At the r²SCAN level, a neutral Ag-on-Al antisite (next to 8 Al and 4 Ti) in TiAgCuAl9 in P4mm (24-atom cell) shows a mean outward shift of the defect site's first shell of neighbours of -0.011 Å and a largest shift of a host atom of 0.038 Å.
At the GGA-PBEsol level, Ge_O (next to 1 Mg and 2 Mo) in wolframite-type MoMgO4 in P2/c, #13 (site fraction 1/16) (remark: doubtful: two programs disagree under PBEsol) shows a substitution energy of 5.95 eV.
According to vdW-DF3-opt1, In_Sn in SnNi2Pd in P4/mmm, #123 (dopant: In, 25%) has a density of states within about 0.4 eV of the Fermi level of 0.950 states/eV per atom.
According to r²SCAN, the (10-11) surface of Ag2Cu2In in R-3m (10.0 Å film) has a work function of 4.01 eV.
According to HISS, MoNb4Ge3(101) surface in I4/mcm, #140 (d_slab = 9.0 Å) has a theoretical band gap of 0.00 eV.
At the GAM level, Ta_Ca (10-fold site) in Ca3SiO in Imma, #74 (site fraction 1/18) (remark: doubtful: the moment doesn't fit the electron count, so bands are partly filled on this k-mesh) shows a theoretical gap between filled and empty levels of 0.000 eV.
According to r²SCAN, Pd_Au in CuAu2 in I4/mmm, #139 (site fraction 1/18) has a substitution energy of -0.43 eV.
At the r2SCAN+SOC level, HfW11Mo9C21 in P31m shows a density of states within about 0.4 eV of the Fermi level of 0.229 states/eV per atom.
According to r²SCAN, Pb substituting for In (site 1 of 2) in CdIn2S2Se2 in C2 (1 in 10) has a substitution energy of 1.59 eV.
According to WC, WCaO4(101) surface in I41/a, #88 (d_slab = 14.2 Å) has an electron affinity of 2.08 eV.
At the GGA-PBEsol level, Ga_Ni in NiRh2MgN in P4/mmm, #123 (site fraction 1/6) shows a density of states within about 0.4 eV of the Fermi level of 0.554 states/eV per atom.
According to GGA-PBEsol, neutral Ru_Mg in GaNiRuMg in Pmmm, #47 (32-atom host supercell, chemical potentials taken from the elemental phases) has a formation energy of 0.99 eV.